First-principles data

| compound | symmetry | method | computed band gap [eV] |
|---|---|---|---|
| Pt2IBr3 | P1 | r2SCAN+SOC | 1.34 |
| Ca2Al3 | Fdd2 | PBEsol | 0.00 |